Within SevenNet-0 (machine-learned potential), BaSrGa2Al2 [P4mm, No. 99] is found to have a formation energy from the elements of -0.41 eV atom⁻¹.
CaAl2Bi2 [R-3m, No. 166] was studied in r2SCAN, where its formation energy from the elements equals -0.34 eV atom⁻¹.
Within PBEsol, Pt3Zn [P4/mmm] is found to have a formation energy from the elements of -0.27 eV atom⁻¹.
Within r2SCAN-L, Pt5Ga [P-62m] is found to have a formation energy from the elements of -0.20 eV atom⁻¹.
Zn2SeTe [P3m1, No. 156] was studied in LDA, where its formation energy from the elements equals -0.52 eV atom⁻¹.
Y2Sc6N [Fm-3m, No. 225] was studied in SevenNet-0 (machine-learned potential), where its formation energy from the elements equals -0.38 eV atom⁻¹.
Within r2SCAN, Mo5Ru [P4/mmm] is found to have a formation energy from the elements of 0.11 eV atom⁻¹.
Within PBEsol, CaSc2Ir3 [P4/mmm, No. 123] is found to have a formation energy from the elements of -0.70 eV atom⁻¹.
CdSn2Br6 [C2/m, No. 12] was studied in r2SCAN+rVV10, where its formation energy from the elements equals -1.10 eV atom⁻¹.
Y2Rh [Fm-3m, No. 225] was studied in r2SCAN (remark: doubtful: this method may have relaxed the cell to another structure than the given one), where its formation energy from the elements equals -0.61 eV atom⁻¹.
Within PBEsol, Cu3Al [P63/mmc, No. 194] is found to have a formation energy from the elements of -0.20 eV atom⁻¹. As measured, Cu3Al (phase not stated) has a formation enthalpy of -16.8 kcal/mol (298 K).
Within PBEsol, BaYAgSe3 [Cmcm] is found to have a formation energy from the elements of -1.58 eV atom⁻¹.
RbNaZn2P2 [P-3m1, No. 164] was studied in GAM, where its formation energy from the elements equals -0.21 eV atom⁻¹.
LuTa2Ge2 [I4/mmm, No. 139] was studied in MACE-MPA-0 (machine-learned potential), where its formation energy from the elements equals -0.44 eV atom⁻¹.
Within LDA, GaAl3N3Sb [P3m1] is found to have a formation energy from the elements of -1.12 eV atom⁻¹.
Ta2MoPd [P4/mmm, No. 123] was studied in r2SCAN, where its formation energy from the elements equals -0.20 eV atom⁻¹.